DFT results

According to r²SCAN, LiO6SbY2 (space group R3) has a shear modulus of 64 GPa and a Young's modulus of 164 GPa.